First-principles data

With r2SCAN-D4//ωB97X-D3(BJ), we obtain for the gas-phase reaction Rh(Me-amd)(CO)2 + HCl → RhH(Me-amd)Cl(CO)2 (Me-amd: N,N'-dimethylacetamidinate) (remark: the same calculation in ωB97M-V missed its lab check on activation energies) an activation enthalpy at 298 K relative to the separated reactants on the singlet surface of 38.8 kJ mol⁻¹.
Calculations on an N atom (bonded to 3 Si of the surface) of reacted NF3 (split into N (on Si) and 3 × F (on Si)) on Si(100)-(2×1), with one OH and one H on each dimer, and every OH on the same side of the row (coverage 0.85 per nm²) with HSE06 ΔSCF on r2SCAN+rVV10 geometries (remark: other products may be lower) yield an EB(N 1s) (adsorbate-free surface E_vac = 0, calibrated to one experimental line) of 401.51 eV.
Calculations on the reaction C3H9OSi* + H* → C3H10OSi at a full inhibitor layer of hexamethyldisilazane (bound by SiMe3(NHSiMe3) + H* → SiC3H9* + SiC3H11N; 2.8 per nm²) on OH-terminated amorphous SiO2 (4.1 OH nm⁻²) (simulation cell cross-section 1.45 nm²) with transition-state theory on r2SCAN+rVV10 (remark: this method missed its lab check on layers' densities and losses; one patch of a glass that a learned potential made; the slab has a lower form; with estimated vibrations) yield an Arrhenius activation energy for desorption of the gaseous product at 250 °C of 0.57 eV, a log10 of the prefactor of desorption of the gaseous product in s⁻¹ at 250 °C of 17.4 and a lg(k_des/s⁻¹) for gaseous product desorption, T = 250 °C of 11.9.
Calculations on the reaction [C5H3N]H* + RuO4 → [C5H3N]ORuO2(OH)* at a full inhibitor layer of pyridine (bound by pyridine → C5H4N* + ½ H2; 4.7 per nm²) on bare copper(111) (simulation cell cross-section 1.48 nm²) with r2SCAN+rVV10 (remark: not checked against measurements) yield a transition-state energy relative to the separated reactants of -0.90 eV, an activation barrier relative to the adsorbed state of 1.81 eV and a reaction energy from the separated reactants to the adsorbed products of -2.47 eV.
Calculations on an O atom (bonded to 1 In, 1 Ga and 2 Zn; 3.82 Å from the defect) at interstitial H (charge -1; as H on metal; nearest metals In at 1.9 Å, Ga at 2.0 Å, Zn at 2.6 Å, Ga at 3.1 Å and Zn at 3.4 Å) in glassy InGaZnO4 with HSE06 on r2SCAN geometries (remark: such values missed their lab check; a learned potential made the glass; usually not the lowest form at this charge; the sign means little, as η is near 1) yield a nuclear quadrupole coupling constant C_Q of ¹⁷O of 2.46 MHz.
Calculations on In on Si's site in beta-Si3N4 [P63/m] (charge -1, no free-carrier scattering, averaged over directions) with PBEsol (partly with r2SCAN force constants) + T-matrix and Boltzmann transport (remark: the same calculation in r2SCAN missed its lab check on dopants that give free carriers; the defect's scattering is probably a little low; may not be converged in the phonon mesh; this method makes the pure crystal's conductivity far too high; a defect's relative effect may be much too large) yield a defect concentration for a 10% reduction in lattice thermal conductivity at room temperature of 2.2e+18 per cm³ and a defect concentration for a 50% reduction in lattice thermal conductivity at room temperature of 3.6e+19 per cm³.
Calculations on an O atom (bonded to 3 In and 1 Ga; 3.09 Å from the defect) at interstitial H (charge +1; as a hydroxyl; nearest metals In at 2.5 Å, In at 2.6 Å, Zn at 2.8 Å, In at 3.1 Å and Ga at 3.3 Å) in a-In–Ga–Zn–O with cation ratio In:Ga:Zn = 10:1:1 with HSE06 on r2SCAN geometries (remark: such values missed their lab check; a learned potential made the glass; the sign means little, as η is near 1) yield a nuclear quadrupole coupling constant C_Q of ¹⁷O of 2.49 MHz.
Calculations on P42/nmc tetragonal HfO2 containing 12.5% gadolinium and 12.5% niobium on the metal sites (cell and ions relaxed to zero stress, single Hf24Gd4Nb4O64 SQS cell) with HSE06 hybrid DFT (remark: not checked against measurements; the tetragonal cell is distorted, and is tetragonal only on average; 4f levels left out) yield a calculated band gap Eg (counting any defect levels) of 4.92 eV.
Calculations on a rutile TiO2 supercell (8 formula units) containing 1 oxygen vacancy and 1 Mg substituting for Ti (most stable configuration considered, (110) epilayer with +2% biaxial strain, P1 symmetry, undistorted rutile axes ordered so that a ≤ b, one domain, fixed cell, 0 K) with DFT (PBEsol) (remark: the same calculation in r2SCAN+rVV10 missed its lab check; for one orientation of the dopants; the cell is polar, so this may be a frozen ferroelectric's response; undoped rutile TiO2 comes out much too soft) yield an average static dielectric constant of 112, a through-thickness static relative permittivity of 50.3, a zero-frequency relative permittivity along a of 51.3, a zero-frequency dielectric constant for E ∥ b of 56.8 and a c-axis static dielectric constant of 229.
With DFT (PBEsol), we obtain for O diffusion along the coherent interface of Rh(111) with Ru(0001) (1:1 surface cells in registry, relative rotation 0°, ruthenium strained by -0.6% and -0.6%) (remark: the same calculation in r2SCAN missed its lab check; an idealized interface) an interstitial O migration energy along [-101] of 1.50 eV and an interstitial O migration energy along [1-21] of 1.50 eV.
With a collision-limit estimate on ωB97M(2)//PBE0-D3(BJ), we obtain for the gas-phase reaction Fe(CO)3 → Fe(CO)2 + CO (remark: not checked against measurements) an upper bound on log10(k∞/s⁻¹) at 200 °C of -3.3, an upper bound on log10(k∞/s⁻¹) at 300 °C of 0.3 and an upper bound on log10(k∞/s⁻¹) at 400 °C of 2.8.
Calculations on O vacancy near the amorphous HfO2/amorphous InGa3Zn2O8 interface (distance to interface 2 = 5.0 Å, in a-InGa3Zn2O8, nearest neighbors 2 × Ga, 1 × In) with r2SCAN meta-GGA (remark: one site in one model; a metastable level in HSE06; the glass itself may hold the carrier; includes a wider rearrangement of the stack; the same calculation in HSE06 missed its lab check) yield a thermodynamic transition level ε(+1/0) relative to the valence band maximum of amorphous InGa3Zn2O8 of 1.11 eV.
Calculations on interstitial C next to interstitial O in 4H-SiC [P63mc] (4H polytype, charge +1, Cs symmetry, local vibrational mode: the 3rd highest of 4) with r2SCAN meta-GGA yield a harmonic vibrational wavenumber of 1050 cm-1, a harmonic vibrational wavenumber after ¹²C → ¹³C isotopic substitution of the defect's C of 1045 cm-1 and a harmonic vibrational frequency with ¹⁸O substituted for ¹⁶O at the defect O atom of 1013 cm-1.
Calculations on transition state 1 of the aqueous reaction in which water, aided by H3PO4, splits the Si–N bond of the Si nitride model cluster Si(NH2)3-N(SiH3)2 (3 further explicit waters, etchant at 1 mol/L, associative path; at this point: Si-O forms) with B3LYP-D4/C-PCM yield a distance between the central Si and the leaving N of 1.732 Å, an imaginary frequency (absolute value) of 75 cm-1, a length of the forming Si–O bond of 2.400 Å and an angle between the forming bond and the leaving-group bond of 85 °.
Calculations on Se-site P in 2H-tungsten diselenide (2H polytype, at the measured lattice, charge -1, atom: Se with 3 W at 2.52 Å, 3.3 Å from the defect) with HSE06 ΔSCF on r2SCAN geometries (remark: such values missed their lab check, which had only other elements) yield a ΔBE(Se 3d) vs. defect-free bulk of -0.45 eV.
Calculations on rutile-type tantalum dioxide (cell and coordinates from the r²SCAN meta-GGA) with r2SCAN + Boltzmann transport with a constant relaxation time (remark: this method missed its lab check on Hall coefficients for a constant mean free path; the lattice has imaginary phonons at 295 K in one or more functionals; so anisotropic that a polycrystal's value can lie far from the mean) yield an initial slope dρ_H/dB of the ordinary Hall resistivity for B ∥ a at 295 K (negative if electron-like) of -1.70 ×10⁻¹⁰ m³/C, a RH (ordinary, B → 0, B ∥ c, T = 295 K, negative if electron-like) of -4.06 ×10⁻¹⁰ m³/C and a directional mean of the ordinary Hall coefficient for ωcτ ≪ 1 at 295 K (RH < 0 for electrons) of -2.48 ×10⁻¹⁰ m³/C.
Calculations on a pseudomorphic Al film on the bare ZrN(100) surface (1 ML) with r2SCAN+rVV10 yield a WF of 3.34 eV, a minimum first-layer–substrate N distance of 2.01 Å, a mean Bader charge per first-layer atom of 0.28 e and a layer-resolved Hirshfeld spin moment per atom of the top layer, absolute value of 0.00 Bohr magnetons.
Calculations on CO(ads) on Cl-precovered Ru(0001) with an Cl areal density of 5.9 × 10^14 cm⁻² (cell cross-section 1.02 nm^2) with r2SCAN+rVV10//rev-vdW-DF2 (remark: the same calculation in rev-vdW-DF2 missed its lab check on clean surfaces) yield an adsorption energy E_ads (negative = bound) of -2.10 eV and an adsorption energy difference from the bare surface (positive if weaker) of 0.12 eV.
Calculations on P at the Σ7 (321)[-111] symmetric tilt grain boundary in bcc W (on a W site at a distance of 0.6 Å from the grain boundary plane, 1 solute atom per 0.94 nm² of boundary) with r2SCAN meta-GGA (remark: this method missed its lab check) yield an impurity segregation energy with respect to the substitutional position in bulk W (negative = attractive) of -1.98 eV.
Calculations on aqueous [Ge(HPO4)(OH)4]²⁻ (trigonal bipyramidal, singlet, ligand bound by 1 phosphoryl O, protonated at phosphoryl O; ligand, in any protonation state: phosphate) with B3LYP-D4/C-PCM with no outer waters yield a length of the O–H bond to the most positive H atom of 0.970 Å, a vibrational zero-point energy of 217.9 kJ mol⁻¹ and a Ge coordination number of 5.
Calculations on a near-interface N dangling bond with mixed back bonds (two Ga, one Al) for Si3N4 on polar-oriented Al0.25Ga0.75N (0.8 Å into the Al0.25Ga0.75N from interface 2, the N face, (000-1), of Al0.25Ga0.75N against Si3N4, total charge 0, reaction: N• + H2 → N-H + H) with r2SCAN+rVV10 (remark: one path at one site in one model; the released atom ends up bonded, not free; more than one step, with one saddle converged; not checked against measurements) yield an Ea (forward) of 0.34 eV and a backward barrier of 0.87 eV.
Calculations on the elementary step *AlF + *H → *Al + *HF over Mo(110) with harmonic transition-state theory on RPBE//rev-vdW-DF2 yield a 200 °C forward rate constant per site at unit coverages, log10(k/s⁻¹) of -12.4, a 300 °C forward rate constant per site at unit coverages, log10(k/s⁻¹) of -7.7, a 400 °C forward rate constant per site at unit coverages, log10(k/s⁻¹) of -4.4 and a log10 of the backward rate constant in site⁻¹ s⁻¹ at 300 °C and unit coverages of 13.1.
With r2SCAN meta-GGA, we obtain for Si on N's site in rock-salt ZrN [Fm-3m] (remark: not checked against measurements) an elastic dipole P, with Pij = P δij (positive for expansion of the host) of 23.1 eV.
Calculations on gaseous B(tBu)Cl2⁺ (doublet, cation of: (tert-butyl)dichloroborane) with ωB97X-D3(BJ) yield a B Hirshfeld charge of 0.24 e, a tBu group charge (Hirshfeld) of 0.53 e, a charge on each chlorine atom by Hirshfeld partitioning of 0.11 e, a Hirshfeld spin on B of 0.20, a Hirshfeld spin population on the tert-butyl ligand of 0.63 and a Hirshfeld spin population on each Cl atom of 0.09.
Calculations on the nearest metal to an H on metal at an O vacancy holding one H (charge +1) in amorphous In-Ga-Zn oxide (In:Ga:Zn = 2:1:2) with r2SCAN meta-GGA (remark: such values missed their lab check; a learned potential made the glass; some sites include a lasting rearrangement of the glass) yield an arithmetic mean of the unsigned ⁶⁷Zn quadrupole couplings C_Q (eQV_zz/h) at 4 such zinc sites of 22.0 MHz, a ⁶⁷Zn C_Q magnitude (min of 4 Zn sites) of 16.3 MHz, a maximum magnitude of the ⁶⁷Zn quadrupolar coupling constant C_Q over 4 sites where that atom is Zn of 27.7 MHz and a ⁶⁷Zn C_Q magnitude std. dev. (1σ, 4 Zn sites) of 4.7 MHz.
Calculations on La2MgNi2 [P4/mbm] (cell and coordinates from the r²SCAN meta-GGA) with r2SCAN + Boltzmann transport with a constant mean free path (remark: this method missed its lab check) yield an initial slope dρ_H/dB of the ordinary Hall resistivity for B ∥ a at 295 K (negative if electron-like) of -1.24 ×10⁻¹⁰ m³/C, a RH (ordinary, B → 0, B ∥ c, T = 295 K, negative if electron-like) of -1.43 ×10⁻¹⁰ m³/C and a directional mean of the ordinary Hall coefficient for ωcτ ≪ 1 at 295 K (RH < 0 for electrons) of -1.31 ×10⁻¹⁰ m³/C.
With r2SCAN+rVV10, we obtain for Rh single atom + V_Se(top) in free-standing InSe monolayer (remark: this method missed its lab check) an Eb at the lowest-energy site, relative to the free atom (positive = bound) of 6.20 eV, an energy at the penetration transition state, referenced to the free atom of -2.94 eV, a relative energy of the deepest site (zero: Rh atom in its bulk) of -0.42 eV, a ΔETS for passing through the sheet (ref. bulk Rh) of 2.84 eV, an energy relative to an adatom on the pristine sheet at its deepest site of -2.78 eV and a transition-state energy for passing through the sheet, relative to an adatom on the pristine sheet of 0.48 eV.
Calculations on an ordered monolayer of the thiol C12H23F3S (R-SH → RS* + H*, R = 12,12,12-trifluorododecyl, H* on a surface anion) on clean monoclinic HfO2(-111) (coverage 4.58 molecules nm⁻², 2 per surface cell) with rev-vdW-DF2 (remark: protons moved, so the layer isn't quite the equation's product) yield a N_gauche in the tails of 0 per cell, a mean number of surface anchoring bonds of 1 per molecule and a mean bonding distance between sulfur in the molecule and hafnium in the surface of 2.76 Å.
With ωB97M-V/SMD//B3LYP-D4, we obtain for the third intermediate in the aqueous cleavage of the Si-N bond of Si(NHSiH3)(NH2)2-NHSiH3 (a cluster model of silicon nitride) by water (helped by H3PO4) (3 further explicit waters, etchant at 1 mol/L, associative path; at this point: adduct) a Si-N Wiberg bond order (bond to the leaving group) of 0.70, an IAO atomic charge at the Si centre of 1.74 e, a partial charge on the leaving nitrogen from intrinsic atomic orbital analysis of -1.18 e and a Si-O Wiberg bond order (new bond) of 0.76.
Calculations on gaseous Mo(EtCp)(CO)2 (name: dicarbonyl(ethylcyclopentadienyl)molybdenum) with ωB97X-D3(BJ) yield a minimum Mo–C distance between central atom and ligand of 1.964 Å, a maximum centre-to-ligand Mo–C distance of 2.361 Å, a C–Mo–C valence angle of 81 °, a smallest C-Mo-EtCp angle of 121 degrees and a largest C-Mo-EtCp angle of 122 degrees.
Calculations on a Ge dangling bond (backed by two Ge and one O) with added H near the interface of Al2O3 on Ge(001) (0.2 Å into the Ge from interface 2, the lower (001) face of Ge against Al2O3) with HISS (remark: one site in one model; a lower structure may be missing; not checked against measurements) yield an E_bind of H (isolated-atom reference, positive = stable against loss of the atom), same charge 0 with and without the atom of 3.03 eV, a dissociation energy to release a free H atom with the Fermi level at the VBM of Ge (positive if bound) of 2.53 eV, a BE relative to gas-phase atomic H (EF = (EC + EV)/2 of Ge, positive = favorable binding) of 3.00 eV and an energy required to remove H as a free atom with EF at the bottom of the Ge conduction band of 2.54 eV.
With HSE06-D3(BJ)//r2SCAN+rVV10, we obtain for the reaction GeH2(g) + H* → GeH3* (insertion in a surface bond) at a surface Ge atom on H/Ge(110) (periodic surface cell, 1.36 nm²) (remark: not checked against measurements) an adsorption energy before reaction, E(adsorbed) − E(separated) of -1.03 eV and a reaction energy relative to the separated reactants of -2.39 eV.